InGaZnO$_{4}$ (amorphous), Ga atom (neighbours O at 1.78, 1.85 and 1.87 Å; H at 1.63 Å; nearest metal Zn at 2.87 Å; 1.63 Å from the defect) at an O vacancy holding one H (charge +1; as H on metal; the missing O was bonded to 2 In, 1 Ga and 1 Zn; nearest metals Ga at 1.7 Å, In at 2.4 Å, Zn at 2.6 Å, In at 2.8 Å and Zn at 3.2 Å); HSE06 on r2SCAN geometries (remark: such values missed their lab check; a learned potential made the glass); NQCC C_Q for Ga-71 11.2 MHz; quadrupole asymmetry parameter η 0.59